Compound; Symmetry; System; Method; Remark; Result
Cu2 F5 Li1; Cmcm; (001) face, 9.7 Å slab; DFT-HSE06; -; total magnetic moment per atom 0.2 μB/atom
ordered Ge₀.₅Si₂.₅N₄; R3̄m; -; DFT-PBE; -; "lattice parameter a 5.575 angstrom; unit-cell edge length c 13.72 angstrom"
Co5 Fe6 Ni1; Cmmm; (010) face, 17.8 Å slab; r²SCAN+rVV10; -; total magnetic moment per atom 2.3 μB/atom
layered α-LiAlO₂; -; (112̄0) face, 5.6 Å slab; DFT-PBEsol; -; VBM depth below vacuum 5.9 eV
As1 Ga2 In2 P3; Pm; point defect Cd_Ga (site 1 of 2), 25% Cd doping; DFT-PBEsol; -; "calculated largest E_g near the Fermi energy 0.408 eV; calculated HOMO-LUMO energy gap ΔE_HL 0.000 eV"
Br5 I1 Mg2 Pb1; Pm; -; TPSS; doubtful: it includes the strain energy of another functional's geometry; energy of mixing ΔE_mix (reference states: PbMg₂I₆ and PbMg₂Br₆, both in space group R3m) 8.936 meV atom⁻¹
CuPt-ordered GaP₀.₅As₀.₅; -; -; DFT (LDA); -; formation energy from the elements -0.4 eV atom⁻¹
hcp Ru; -; (0001) face, 4.3 Å slab; WC; doubtful: it includes the strain energy of another functional's geometry; surface energy σ 2.9 J/m²
Al1 Lu1 O3; R32; -; mBJ; -; m_e* 0.51 m_0
Zr2Hf2CN3; I4/mmm; -; PET-OMAD-S (machine-learned potential); -; formation energy from the elements -1.7 eV atom⁻¹
Ge1 Ni1; Pmmn; (010) face, 6.7 Å slab; DFT-PBE; -; electronic density of states near the Fermi level (within about 0.2 eV) 0.394 states/eV per atom
Al1 As1 Ga1 N1; P3m1; (112̄0) face, 7.2 Å slab; MACE-MPA-0 (machine-learned potential); -; surface energy σ 0.2 J/m²